Simulation summary

C17H12N2 (P-1) by r2SCAN+rVV10 => nearest neighbours (C–H) 1.08 Å, nearest neighbours (C–N) 1.16 Å, nearest neighbours (C–C) 1.37 Å
LaRuZn2 (Pnma) by DFT (r2SCAN) => nearest neighbours (Ru–Zn) 2.56 Å, nearest neighbours (Zn–Zn) 2.56 Å, nearest neighbours (La–Ru) 2.72 Å
LaCo2Ga3 (Cmcm) by DFT (r2SCAN) => nearest neighbours (Co–Ga) 2.41 Å, nearest neighbours (La–Ga) 3.20 Å
Ni2GeP (Pnma) by DFT (r2SCAN) => nearest neighbours (Ni–P) 2.19 Å, nearest neighbours (Ni–Ge) 2.34 Å
ThZr2Sn (Cmcm) by DFT (r2SCAN) => nearest neighbours (Zr–Zr) 3.12 Å, nearest neighbours (Zr–Sn) 3.15 Å, nearest neighbours (Th–Sn) 3.25 Å
La3Mg2Ga9 (Immm) by DFT (r2SCAN) => nearest neighbours (Ga–Ga) 2.61 Å, nearest neighbours (Mg–Ga) 2.74 Å, nearest neighbours (La–Ga) 3.21 Å
LaH(CN2) (P2_1/m) by DFT (r2SCAN) => nearest neighbours (C–N) 1.23 Å, nearest neighbours (La–H) 2.34 Å
Sc3MgN (C2/m) by DFT (r2SCAN) => nearest neighbours (Sc–N) 2.14 Å, nearest neighbours (Sc–Mg) 3.14 Å
AlSiPS (P3m1) by r2SCAN+rVV10 => nearest neighbours (Si–P) 2.28 Å, nearest neighbours (Al–S) 2.29 Å
SmCo4B (P6/mmm) by DFT (r2SCAN) => nearest neighbours (Co–B) 2.06 Å, nearest neighbours (Co–Co) 2.43 Å, nearest neighbours (Sm–Co) 2.92 Å
MnHf(SO4)3 (R3c) by r2SCAN+U => nearest neighbours (S–O) 1.44 Å, nearest neighbours (Hf–O) 2.05 Å, nearest neighbours (Mn–O) 2.14 Å
CsKSnS3 (C2/m) by r2SCAN+rVV10 => nearest neighbours (Sn–S) 2.33 Å, nearest neighbours (K–S) 3.10 Å, nearest neighbours (Cs–S) 3.45 Å
Na3TlNp2Te6 (C2/m) by r2SCAN+rVV10 => nearest neighbours (Np–Te) 3.08 Å, nearest neighbours (Na–Te) 3.11 Å, nearest neighbours (Tl–Te) 3.30 Å
Ca2Pt7AlP3 (I-4m2) by DFT (r2SCAN) => nearest neighbours (Pt–P) 2.28 Å, nearest neighbours (Pt–Al) 2.78 Å, nearest neighbours (Pt–Pt) 2.78 Å, nearest neighbours (Ca–P) 3.02 Å
C6H4ClOTl (I-4) by r2SCAN+rVV10 => nearest neighbours (H–C) 1.08 Å, nearest neighbours (C–O) 1.33 Å, nearest neighbours (C–C) 1.39 Å, nearest neighbours (C–Cl) 1.74 Å, nearest neighbours (Tl–O) 2.54 Å
ZrTi2PdO (I4/mcm) by DFT (r2SCAN) => nearest neighbours (Ti–O) 2.06 Å, nearest neighbours (Zr–O) 2.31 Å, nearest neighbours (Ti–Pd) 2.74 Å